Computed values

With GFN1-xTB (tight binding), we obtain for SiGe in Pmna (-1% (001) biaxial strain) a strain energy per atom of 1.796 meV atom⁻¹ and a mean in-plane normal stress in the tension-positive convention of -1.265 GPa.